Computed values

Within r2SCAN+rVV10, rhombohedral YNi4ZnSn2(11-20) [R-3m, #166] (4.2 Å slab) is found to have a work function Φ of 4.36 eV.